{"formula": "missing O atom near the interface of amorphous SiO2 with amorphous InGaZnO4, atomistic model 2", "case": "2.3 Å deep in a-InGaZnO4, measured from interface 1", "xc": "HSE06", "remark": "one site in one model; shallow levels aren't counted; the defect moves or rebonds away from this site; a lower structure may be missing", "stable charge state q for any EF in the a-InGaZnO4 gap [e]": 2}
{"formula": "aluminum on the gallium site near the interface of a-Al2O3 on a-InGaZnO4", "case": "6.3 Å deep in a-InGaZnO4, measured from interface 1", "xc": "HISS", "remark": "one site in one model; shallow levels aren't counted", "stable charge state q for any EF in the a-InGaZnO4 gap [e]": 0.00}
{"formula": "missing O atom near the interface of amorphous HfO2 with amorphous InGaZnO4", "case": "site with 2 Ga, 1 In and 1 Zn neighbors in amorphous InGaZnO4, 5.1 Å away from interface 1", "xc": "r²SCAN", "remark": "one site in one model; shallow levels aren't counted; the defect moves or rebonds away from this site; a lower structure may be missing", "stable charge state q for any EF in the a-InGaZnO4 gap [e]": 2}